Calculated properties

With r2SCAN, we obtain for Cs₂SiH₆ [Fm3̄m] an energy to give off H2 of 0.68 eV per molecule and a mass that the first step gives off as H2 of 1.68 %.